| Crystal | Symmetry | Case | Theory | Work function [eV] |
|---|---|---|---|---|
| (100)-oriented SrAgVTe3 surface | No. 11 | 7.6 Å thick film | PBEsol | 4.27 |